Computed values

Compound & Symmetry & System & Method & Remark & E$_{form}$ [eV] \\
\hline
strontium rhodium germanide (SrRhGe$_{3}$) & I4mm, #107 & neutral Ge monovacancy (VGe) (4-fold site), 25-atom cell, from the pure elements & optB86b-vdW & doubtful: it includes the strain energy of another functional's geometry & 1.83 \\